{"formula": "(NH4)3KCu2Cl8·4H2O", "sg": "#81", "xc": "r2SCAN+rVV10", "distance between the nearest oxygen and hydrogen atoms [Å]": 0.98, "distance between the nearest nitrogen and hydrogen atoms [Å]": 1.03, "distance between the nearest copper and oxygen atoms [Å]": 1.94, "distance between the nearest hydrogen and chlorine atoms [Å]": 2.11, "distance between the nearest copper and chlorine atoms [Å]": 2.27, "distance between the nearest potassium and chlorine atoms [Å]": 3.27}